SnGeSi4N8 (I-4, no. 82), neutral silicon-on-nitrogen antisite defect (next to 2 Si), 28-atom cell; B3LYP (remark: doubtful); calculated widest DOS gap near the Fermi level EF 1.479 eV
MgNi2Pd2Ag4 (Immm, no. 71); r2SCAN (remark: doubtful: a missing or small moment may come from starting with too little spin, or none); formation enthalpy 0.0 eV atom⁻¹
Mg2ZrRh (I4/mmm), (100) surface, 6.4 Å film; r2SCAN; nearest-neighbor distance averaged over all atoms 2.764 Å; film thickness measured between the outermost atomic centers 4.869 Å; minimum interatomic distance 2.610 Å
La2Rh3Ge (P63/mmc, no. 194); MACE-MPA-0 (machine-learned potential); bulk modulus B 118 GPa
Ag3PSe4 (I-42m), Pb substituting for Ag (site 1 of 2), 1 in 12; r2SCAN; ΔE_sub 0.3 eV
(10-10) Y6AlSb2 surface (P-62m, no. 189), 14.1 Å film; HSEsol; calculated E_gap 0.0 eV
BaAuZn2Ge (I4mm, no. 107), substitutional silver impurity at the gold site, 1 in 5; LDA (remark: doubtful: it includes the strain energy of another functional's geometry); ΔE_sub 0.8 eV
TiCoNi2Al4 (P4/mmm, no. 123), neutral cobalt-on-aluminum antisite defect, 32-atom cell, from the pure elements; r2SCAN; defect formation enthalpy ΔHf 1.0 eV
Cd4MnSe4Te (I-4, no. 82), neutral selenium vacancy, 30-atom cell; r2SCAN; total spin moment per cell 15 μ_B; maximum local spin moment 4.482 μ_B
Ti4TaNb3Te4 (I4mm, no. 107); TM (remark: doubtful: it includes the strain energy of another functional's geometry); formation enthalpy -0.5 eV atom⁻¹
Ta7Ni6 (R-3m, no. 166); r2SCAN; length of lattice vector a 4.897 Å; c 26.76 Å; density 14.51 g/cm3; nearest-neighbor distance averaged over all atoms 2.555 Å; minimum interatomic distance 2.402 Å
(11-20) PdCuSn2 surface (P-3m1, no. 164), 8.2 Å film; HSE06; calculated E_gap 0.0 eV